Computed values

Q: What does DFT (r2SCAN) give for K3Na3NiO4 [P63mc, #186]?
A: The largest local spin magnetic moment μ_spin is 1.600 Bohr magnetons.

Task: estimate the PBE+U result for Zn3Cr4O6F6 [I-43m].
Answer: largest local spin magnetic moment μ_spin 3.060 Bohr magnetons

Task: estimate the DFT-PBE result for NiNbPAs [Pnma, #62].
Answer: largest local spin magnetic moment μ_spin 0.000 Bohr magnetons

Task: estimate the DFT-PBE result for CoNi2TeO6 [R3, #146].
Answer: largest local spin magnetic moment μ_spin 2.463 Bohr magnetons